Computed values

compound & space group & method & remark & result \\
\hline
ZrNi$_{6}$In & No. 123 & DFT-r2SCAN & - & shortest Ni–In bond length 2.61 Å; distance between nearest nickel atoms 2.61 Å; shortest Zr–Ni bond length 2.62 Å \\
Na$_{4}$Sc$_{3}$VSe$_{8}$ & No. 166 & DFT-r2SCAN & - & mean Bader atomic volume of sodium 9.4 Å³; mean Bader atomic volume of scandium 10.7 Å³; mean Bader atomic volume of vanadium 11.2 Å³; mean Bader atomic volume of selenium 34.9 Å³ \\
Pt$_{3}$P$_{2}$S$_{8}$ & No. 164 & r2SCAN+rVV10 & - & ab-plane hole mass 2.0 m₀; m$_{h}$* (∥ c) 8.2 m₀ \\
Tm$_{3}$Fe$_{4}$Ge$_{4}$ & No. 71 & DFT-r2SCAN & - & crystallographic density D$_{x}$ 9.01 g cm⁻³ \\
LiNpBr$_{5}$ & No. 15 & r2SCAN+U & - & Np spin moment magnitude (with SOC) 2.84 μ_B \\
BaPdAuGa$_{2}$ & No. 129 & DFT-r2SCAN & - & Ba 5p electron count per atom (filled states) 5.9; centroid of the occupied Ba 5p PDOS (E$_{F}$ = 0) -13.47 eV; Pd 4d electron count per atom (filled states) 9.4; centroid of the occupied Pd 4d PDOS (E$_{F}$ = 0) -3.21 eV; Au 5d electron count per atom (filled states) 9.6; centroid of the occupied Au 5d PDOS (E$_{F}$ = 0) -4.92 eV \\
Cs2S5O16 & P21 & DFT-r2SCAN & - & linear pressure coefficient of E$_{g}$ 90.0 meV/GPa; calculated band gap volume deformation potential -1.21 eV; calculated V(∂E$_{g}$^dir/∂V) -1.21 eV; bulk modulus 13.5 GPa \\
TaMo$_{4}$Si$_{3}$ & No. 140 & DFT-r2SCAN & - & plasma frequency 3.33 eV; rms band velocity at the Fermi level 3.21 ×10⁵ m/s; λ × ρ$_{0}$ 15.4 ×10⁻¹⁶ Ω m²; smallest principal plasma frequency 2.90 eV; largest principal plasma frequency 3.53 eV; resistivity–mean free path product along the best axis 13.5 ×10⁻¹⁶ Ω m² \\
BaRuTaO$_{6}$ & No. 149 & DFT-r2SCAN & - & shear modulus μ 38.4 GPa; Young's modulus (Y) 102 GPa; lateral contraction ratio ν 0.33; crystallographic density D$_{x}$ 6.19 g cm⁻³; bulk modulus 90.3 GPa; elastic anisotropy index Aᵁ 1.3 \\
Mg5ZnSn4 & P4/mmm & DFT-r2SCAN & - & position of the reflectivity dip 510 nm; reflectance at the local minimum of the reflection spectrum 54 % \\
LaBiScO2 & Cmcm & DFT-r2SCAN & elastically unstable & crystallographic density D$_{x}$ 6.85 g cm⁻³ \\
C$_{12}$H$_{16}$Cl$_{2}$CuN$_{4}$O$_{4}$ & No. 14 & r2SCAN+rVV10 & - & shortest H–Cl bond length 2.21 Å \\
YCo$_{4}$Zn & No. 216 & DFT-r2SCAN & - & small-sphere absorption in water over the 400–700 nm range 18 μm²/μm³; small-sphere absorption in water over the 700–1350 nm range 4.2 μm²/μm³ \\
MnFe2CuN & P4/mmm & DFT-r2SCAN & - & ΔE$_{f}$ -0.11 eV per atom \\
Hg$_{3}$O$_{2}$F$_{2}$ & No. 14 & DFT-r2SCAN & - & mean Bader atomic volume of mercury 20.1 Å³; mean Bader atomic volume of oxygen 12.1 Å³; mean Bader atomic volume of fluorine 14.5 Å³ \\
Lu2TiO5 & Cmcm & DFT-r2SCAN & - & mean Bader atomic volume of lutetium 12.4 Å³; mean Bader atomic volume of titanium 7.3 Å³; mean Bader atomic volume of oxygen 15.7 Å³ \\